First-principles data

compound & symmetry & method & result \\
\hline
HgCd3Te4 & I-42m & PBEsol & elastic stiffness c33 52.66 GPa; elastic stiffness c44 19.89 GPa; Poisson's ratio (Voigt–Reuss–Hill average) 0.348; longitudinal sound velocity v$_l$ (polycrystalline) 3.086 km s⁻¹; aggregate shear-wave velocity V$_S$ 1.490 km s⁻¹; Debye temperature (elastic) 153.4 K \\
Mo$_2$TiS$_3$Se$_3$ & P3m1 & rVV10 & elastic stiffness c33 49.77 GPa; elastic stiffness c44 16.19 GPa; Poisson's ratio (Voigt–Reuss–Hill average) 0.240 \\
Rh$_4$Ni & I4/m & HSE06 & elastic stiffness c33 354.4 GPa; elastic stiffness c44 166.1 GPa; Poisson's ratio (Voigt–Reuss–Hill average) 0.330; longitudinal sound velocity v$_l$ (polycrystalline) 5.872 km s⁻¹; aggregate shear-wave velocity V$_S$ 2.957 km s⁻¹; Debye temperature (elastic) 420.4 K \\
Sc$_2$GaAl$_2$N$_5$ & R3m & PBEsol & elastic stiffness c33 519.7 GPa; elastic stiffness c44 134.7 GPa; Poisson's ratio (Voigt–Reuss–Hill average) 0.229; longitudinal sound velocity v$_l$ (polycrystalline) 9.458 km s⁻¹; aggregate shear-wave velocity V$_S$ 5.610 km s⁻¹; Debye temperature (elastic) 868.2 K \\
LaHfAs & P4/nmm & HSEsol & elastic stiffness c33 152.3 GPa; elastic stiffness c44 33.03 GPa; Poisson's ratio (Voigt–Reuss–Hill average) 0.300; longitudinal sound velocity v$_l$ (polycrystalline) 3.986 km s⁻¹; aggregate shear-wave velocity V$_S$ 2.130 km s⁻¹; Debye temperature (elastic) 246.4 K \\
YScInN$_3$ & P3m1 & PBEsol & elastic stiffness c33 344.1 GPa; elastic stiffness c44 88.19 GPa; Poisson's ratio (Voigt–Reuss–Hill average) 0.261; longitudinal sound velocity v$_l$ (polycrystalline) 7.144 km s⁻¹; aggregate shear-wave velocity V$_S$ 4.061 km s⁻¹; Debye temperature (elastic) 577.2 K \\
TiNbMo$_3$ & R3m & PBEsol & elastic stiffness c33 293.9 GPa; elastic stiffness c44 111.4 GPa; Drude plasma energy ħω_p averaged over directions 5.756 eV; in-plane Drude plasma frequency 5.779 eV; Drude ħω_p (c-axis component) 5.710 eV; ρ$_{0λ}$ averaged over transport directions 8.312 10⁻¹⁶ Ω m² \\
Rh2InSn & P4/mmm & PBEsol & elastic stiffness c33 205.3 GPa; elastic stiffness c44 56.33 GPa; Drude plasma energy ħω_p averaged over directions 5.682 eV; in-plane Drude plasma frequency 4.676 eV; Drude ħω_p (c-axis component) 7.287 eV; ρ$_{0λ}$ averaged over transport directions 11.04 10⁻¹⁶ Ω m² \\
Ba2AgCuBi2 & P-6m2 & HSE06 & elastic stiffness c33 50.66 GPa; elastic stiffness c44 23.33 GPa; Poisson's ratio (Voigt–Reuss–Hill average) 0.223; longitudinal sound velocity v$_l$ (polycrystalline) 3.133 km s⁻¹; aggregate shear-wave velocity V$_S$ 1.871 km s⁻¹; Debye temperature (elastic) 193.2 K \\
Zr$_3$Ag$_3$Cu$_2$ & P-62m & PBEsol & elastic stiffness c33 120.1 GPa; elastic stiffness c44 45.98 GPa; Poisson's ratio (Voigt–Reuss–Hill average) 0.377; longitudinal sound velocity v$_l$ (polycrystalline) 4.390 km s⁻¹; aggregate shear-wave velocity V$_S$ 1.948 km s⁻¹; Debye temperature (elastic) 251.3 K \\
RbAgS & P-6m2 & PBEsol & elastic stiffness c33 44.25 GPa; elastic stiffness c44 14.21 GPa; Poisson's ratio (Voigt–Reuss–Hill average) 0.278; longitudinal sound velocity v$_l$ (polycrystalline) 3.630 km s⁻¹; aggregate shear-wave velocity V$_S$ 2.014 km s⁻¹; Debye temperature (elastic) 224.9 K \\
SrAu2ZnSn & I-4m2 & PBEsol & elastic stiffness c33 101.1 GPa; elastic stiffness c44 24.54 GPa; Drude plasma energy ħω_p averaged over directions 5.434 eV; in-plane Drude plasma frequency 5.724 eV; Drude ħω_p (c-axis component) 4.802 eV; ρ$_{0λ}$ averaged over transport directions 12.90 10⁻¹⁶ Ω m² \\
Ca$_2$InSn & P4/mmm & HSE06 & elastic stiffness c33 82.48 GPa; elastic stiffness c44 32.96 GPa; Poisson's ratio (Voigt–Reuss–Hill average) 0.199; longitudinal sound velocity v$_l$ (polycrystalline) 4.051 km s⁻¹; aggregate shear-wave velocity V$_S$ 2.484 km s⁻¹; Debye temperature (elastic) 269.1 K \\
PbCd$_5$Te$_5$S & R3 & r²SCAN & elastic stiffness c33 56.10 GPa; elastic stiffness c44 10.65 GPa; ω$_{max}$(Γ) of the simulation cell 255.5 1/cm; energy of mixing ΔE$_{mix}$ (reference states: PbCd$_5$S$_6$ and PbCd$_5$Te$_6$, both in space group R3) 19.42 meV per atom; Poisson's ratio (Voigt–Reuss–Hill average) 0.379; longitudinal sound velocity v$_l$ (polycrystalline) 2.922 km s⁻¹ \\
BaLa2O2 & I4/mmm & PBEsol & elastic stiffness c33 31.78 GPa; elastic stiffness c44 4.26 GPa; Poisson's ratio (Voigt–Reuss–Hill average) 0.289 \\
Ta$_2$SiC & P6$_3$/mmc & PBEsol & elastic stiffness c33 360.6 GPa; elastic stiffness c44 214.5 GPa; Poisson's ratio (Voigt–Reuss–Hill average) 0.279; longitudinal sound velocity v$_l$ (polycrystalline) 5.707 km s⁻¹; aggregate shear-wave velocity V$_S$ 3.159 km s⁻¹; Debye temperature (elastic) 439.9 K \\
PtAu$_2$Cu$_4$ & I4/mmm & PBEsol & elastic stiffness c33 196.8 GPa; elastic stiffness c44 85.61 GPa; Poisson's ratio (Voigt–Reuss–Hill average) 0.347; longitudinal sound velocity v$_l$ (polycrystalline) 4.209 km s⁻¹; aggregate shear-wave velocity V$_S$ 2.035 km s⁻¹; Debye temperature (elastic) 276.7 K \\
Ba$_4$MgSn & P4/mmm & PBEsol & elastic stiffness c33 14.60 GPa; elastic stiffness c44 11.15 GPa; Poisson's ratio (Voigt–Reuss–Hill average) 0.278 \\
InGa$_3$PSb$_3$ & R3m & PBEsol & elastic stiffness c33 105.5 GPa; elastic stiffness c44 27.20 GPa; Poisson's ratio (Voigt–Reuss–Hill average) 0.268; estimated Vickers hardness (empirical correlation) 4.512 GPa; longitudinal sound velocity v$_l$ (polycrystalline) 4.176 km s⁻¹; aggregate shear-wave velocity V$_S$ 2.351 km s⁻¹ \\
Nb$_3$C$_2$P & P6$_3$/mmc & PBEsol & elastic stiffness c33 429.9 GPa; elastic stiffness c44 214.8 GPa; Poisson's ratio (Voigt–Reuss–Hill average) 0.251; longitudinal sound velocity v$_l$ (polycrystalline) 8.034 km s⁻¹; aggregate shear-wave velocity V$_S$ 4.631 km s⁻¹; Debye temperature (elastic) 660.1 K \\
MgAu$_2$S$_4$ & I4$_1$/a & PBEsol & elastic stiffness c33 141.7 GPa; elastic stiffness c44 31.55 GPa; Poisson's ratio (Voigt–Reuss–Hill average) 0.316; longitudinal sound velocity v$_l$ (polycrystalline) 4.026 km s⁻¹; aggregate shear-wave velocity V$_S$ 2.091 km s⁻¹; Debye temperature (elastic) 261.9 K \\
ScNiRhSi2 & I-4m2 & HSE06 & elastic stiffness c33 301.4 GPa; elastic stiffness c44 84.50 GPa; Poisson's ratio (Voigt–Reuss–Hill average) 0.293; longitudinal sound velocity v$_l$ (polycrystalline) 6.780 km s⁻¹; aggregate shear-wave velocity V$_S$ 3.667 km s⁻¹; Debye temperature (elastic) 500.6 K \\
Zr$_6$CN$_5$ & R32 & PBEsol & elastic stiffness c33 642.7 GPa; elastic stiffness c44 57.14 GPa; Poisson's ratio (Voigt–Reuss–Hill average) 0.293; longitudinal sound velocity v$_l$ (polycrystalline) 7.321 km s⁻¹; aggregate shear-wave velocity V$_S$ 3.961 km s⁻¹; Debye temperature (elastic) 571.0 K \\
YPt$_3$P & P4mm & HSE06 & elastic stiffness c33 329.7 GPa; elastic stiffness c44 71.08 GPa; Poisson's ratio (Voigt–Reuss–Hill average) 0.312; longitudinal sound velocity v$_l$ (polycrystalline) 4.606 km s⁻¹; aggregate shear-wave velocity V$_S$ 2.406 km s⁻¹; Debye temperature (elastic) 310.3 K \\
SrRhCoP2 & I-4m2 & PBEsol & elastic stiffness c33 104.8 GPa; elastic stiffness c44 38.07 GPa; Poisson's ratio (Voigt–Reuss–Hill average) 0.290; longitudinal sound velocity v$_l$ (polycrystalline) 5.060 km s⁻¹; aggregate shear-wave velocity V$_S$ 2.750 km s⁻¹; Debye temperature (elastic) 356.1 K \\
NaSbN$_2$ & R-3m & PBEsol & elastic stiffness c33 164.2 GPa; elastic stiffness c44 42.54 GPa; Poisson's ratio (Voigt–Reuss–Hill average) 0.220; longitudinal sound velocity v$_l$ (polycrystalline) 6.072 km s⁻¹; aggregate shear-wave velocity V$_S$ 3.639 km s⁻¹; Debye temperature (elastic) 515.4 K \\
CsSrInBr$_6$ & P312 & PBEsol & elastic stiffness c33 9.87 GPa; elastic stiffness c44 4.84 GPa; Poisson's ratio (Voigt–Reuss–Hill average) 0.357; longitudinal sound velocity v$_l$ (polycrystalline) 2.060 km s⁻¹; aggregate shear-wave velocity V$_S$ 0.970 km s⁻¹; Debye temperature (elastic) 93.70 K \\
Nb$_4$Cr & R-3m & PBEsol & elastic stiffness c33 213.7 GPa; elastic stiffness c44 57.40 GPa; Poisson's ratio (Voigt–Reuss–Hill average) 0.435; longitudinal sound velocity v$_l$ (polycrystalline) 5.136 km s⁻¹; aggregate shear-wave velocity V$_S$ 1.743 km s⁻¹; Debye temperature (elastic) 233.1 K \\
Ba3MgAg2 & P4/mmm & PBEsol & elastic stiffness c33 35.33 GPa; elastic stiffness c44 15.18 GPa; Drude plasma energy ħω_p averaged over directions 3.687 eV; in-plane Drude plasma frequency 3.554 eV; Drude ħω_p (c-axis component) 3.938 eV; ρ$_{0λ}$ averaged over transport directions 17.53 10⁻¹⁶ Ω m² \\
MoRh$_3$Al$_2$ & P4/mmm & BEEF-vdW & elastic stiffness c33 314.6 GPa; elastic stiffness c44 142.8 GPa; Poisson's ratio (Voigt–Reuss–Hill average) 0.260; longitudinal sound velocity v$_l$ (polycrystalline) 6.415 km s⁻¹; aggregate shear-wave velocity V$_S$ 3.653 km s⁻¹; Debye temperature (elastic) 500.9 K \\
Cs$_2$TaSBr$_5$ & I4mm & PBEsol & elastic stiffness c33 16.50 GPa; elastic stiffness c44 6.94 GPa; Poisson's ratio (Voigt–Reuss–Hill average) 0.272; longitudinal sound velocity v$_l$ (polycrystalline) 2.015 km s⁻¹; aggregate shear-wave velocity V$_S$ 1.127 km s⁻¹; Debye temperature (elastic) 116.1 K \\
Y2PtNi & P4/mmm & PBEsol & elastic stiffness c33 163.2 GPa; elastic stiffness c44 37.34 GPa; Drude plasma energy ħω_p averaged over directions 6.156 eV; in-plane Drude plasma frequency 6.199 eV; Drude ħω_p (c-axis component) 6.069 eV; ρ$_{0λ}$ averaged over transport directions 8.971 10⁻¹⁶ Ω m² \\